Simulation summary

formula, space group, functional, calculated bandgap energy [eV]
YHfTiIr2, F222, rMS-RPBEl, 0.0